Within hybrid DFT (HSE06), tetragonal Y3Lu3Ru4Ni2 [I4/mmm] is found to have a volume per atom of 19 Å³/atom.
The (10-11) surface of Ca4Au2Ge [R-3m] (4.3 Å film) was studied in r2SCAN+rVV10 (remark: doubtful: it includes the strain energy of another functional's geometry), where its surface formation energy equals 0.8 J/m^2.
Within PBEsol+D3, Rb3Li3Zn2CdS6 [F222] (remark: doubtful: it includes the strain energy of another functional's geometry) is found to have an E_form of -1.3 eV per atom.
A neutral vacancy on the Ga sublattice (5-fold site) in orthorhombic Ba2Zn4Ga3Ge [C222] (30-atom cell) was studied in DFT (r2SCAN), where its mean radial displacement of the defect's first coordination shell (positive outward) equals 0.310 Å and its greatest distance moved by any host atom equals 0.326 Å.
monoclinic Bi2SbAs5Te6 [Pm] was studied in MACE-MPA-0 (machine-learned potential), where its polycrystalline shear modulus in the Voigt-Reuss-Hill approximation equals 14.27 GPa, its E_Hill equals 36.93 GPa, its frequency of the highest optical mode at Γ in the computed cell equals 180.4 cm⁻¹, its Bi3As5Te6–Sb3As5Te6 mixing energy (Pm endmembers as reference) equals -1.079 meV/atom, its ν (Hill average) equals 0.294 and its polycrystalline longitudinal elastic wave velocity vl equals 2.712 km/s.
Within r2SCAN+D3(BJ), substitutional Nb on the In site in hexagonal InGaS3 [P6_1] (1 in 6) is found to have a substitution energy E_sub of 0.2 eV.
Within SevenNet-0 (machine-learned potential), tetragonal Ba2TaO4 [I4/mmm] is found to have a lowest ω_opt(Γ) (< 0 if imaginary) of 76.23 cm⁻¹.
The (100) face of tetragonal Mg5Sc3 [I4/mmm] (5.0 Å film) was studied in DFT (r2SCAN), where its surface formation energy equals 1.0 J/m^2.
Within MS0, substitutional Sn on the Zr site (site 1 of 2) in trigonal Zr2NbMo3N6 [P312] (1 in 6) (remark: doubtful: it includes the strain energy of another functional's geometry) is found to have a substitution energy E_sub of 5.7 eV.
The (11-20) surface of MgCdZnSe3 [P3m1] (6.2 Å film) was studied in DFT (r2SCAN), where its calculated smallest valence-to-conduction band gap at the same k-point equals 2.443 eV.
The (111) face of cubic Sc6In2N [Fm-3m] (5.1 Å film) was studied in HISS (remark: doubtful: it includes the strain energy of another functional's geometry), where its surface formation energy equals 1.3 J/m^2.
Within MS1, Ta2CrMo2Fe [C2/m] is found to have a total magnetic moment per atom of 0.5 μB/atom.